First-principles data

1. InCd3MgLiO6 in Fdd2, vacant O site (Va(O)): the study of a defect in HSE06 (with r²SCAN's lattice and size correction) HSE06-calculated depth of the deepest anion vacancy defect level, measured from the nearer of the VBM and CBM 0.17 eV, HSE06 donor charge transition level below the conduction band minimum 0.09 eV
2. SnZnHgCuLi3SiS8 in P2, vacant S site (Va(S)): the study of a defect in HSE06 (with r²SCAN's lattice and size correction) HSE06-calculated depth of the deepest anion vacancy defect level, measured from the nearer of the VBM and CBM 0.46 eV